[HSE] AlAu6Ta [P4/mmm, no. 123]: computed Eg = 0.00 eV
[GW (G0W0@PBE)] Zr2SiGeO8 [I-4]: computed Eg = 6.01 eV